First-principles data

| crystal | symmetry | theory | net magnetic moment μ [μB/atom] |
|---|---|---|---|
| NiGaGe | F-43m, No. 216 | r²SCAN | 0.0 |
| Al8NbMo3N16H8 | P63/mmc, No. 194 | r²SCAN | 0.0 |